PET-OMat-S+D3(BJ) (machine-learned potential) gives the (101) facet of tetragonal Cu2HgI4 (5.6 Å film) an E_surf of 0.26 J/m2.

GGA-PBEsol predicts that the (100) surface of InGaP2 (Pmn21) (6.0 Å film) has an average nearest-neighbor distance ⟨d_NN⟩ of 2.384 Å, a slab thickness between the outermost nuclei of 4.589 Å and a shortest interatomic distance of 2.313 Å.